| Formula | Symmetry | Case | Functional | Remark | Result |
|---|---|---|---|---|---|
| Mn₂FeGe₅ | P4̄n2 | dilute solid solution of indium | DFT-r2SCAN | - | ΔH_sol(In) 0.27 eV; In dissolution enthalpy under solute-saturated conditions 0.27 eV; change in supercell volume due to one In atom 10.2 Å3 |
| Rh2GeAs | Pmc21 | (110) surface | DFT-r2SCAN | - | Ead of O using r²SCAN 1.10 eV; energy of adsorption of CO (r²SCAN meta-GGA) -1.19 eV; r2SCAN adsorption energy of O relative to that of CO 2.282 eV |
| Sn₄TeSe₃ | Pm | - | r²SCAN+rVV10 | - | Eb (hydrogenic acceptor) 6.2 meV; effective Bohr radius of a hydrogenic acceptor 33.8 Å; Eb (hydrogenic donor) 3.3 meV; hydrogenic donor radius 64.1 Å; total (electronic + ionic) dielectric constant ε0 for screening of a point charge 33.4 |
| La₂Rh₃Al₅(0 1 1) surface | Ibam | - | DFT-r2SCAN | - | WF 3.61 eV |
| yavapaiite-type BaMo(PO₄)₂ | - | - | r²SCAN+U | - | net spin moment 0.00 μB/atom |
| Ca₃Au₃In | Pnma | - | DFT-r2SCAN | - | atomic volume 24.4 Å^3/atom |
| Bi10Mo3O24 | C2 | - | DFT-r2SCAN | - | atomic volume 15.8 Å^3/atom |
| bilayer Ruddlesden-Popper Sr₃Mo₂O₇ | - | - | DFT-r2SCAN | - | proportion of the equilibrium crystal habit covered by {001} faces 37.8 % |
| TaCoB | P6̄2m | - | DFT-r2SCAN | - | surface energy weighted by Wulff facet area fractions 3.295 J/m²; ECS flatness 1.04; elongation of the Wulff shape 1; equilibrium morphology sphericity 0.96; 5 nm particle formation energy -0.333 eV/atom |
| Ge₂Sb₂Se₅ | P3̄m1 | - | r²SCAN+rVV10 | - | crystal density 5.81 g/cc; energy relative to competing phases 41 meV per atom; E_coh 3.25 eV/atom |
| Al₂IrO₆ | P4₂/mnm | - | DFT-r2SCAN | - | atomic volume 9.5 Å^3/atom |
| cubic indium digermanate(3 3 1) surface | - | - | DFT-r2SCAN | may be polar | γ_surf 1.54 J/m² |